Sc2C (P-3m1), La(Sc) center, 1 in 18 | HSE06 | substitution energy: 1.21 eV